DFT results

RuCoPtSi<sub>6</sub> [P3m1, trigonal]; PET-OMat-S (machine-learned potential); volume per atom 14.8 A^3/atom
Pt<sub>3</sub>Hg<sub>3</sub>In<sub>2</sub> [Pm, monoclinic]; PBE; volume per atom 21.4 A^3/atom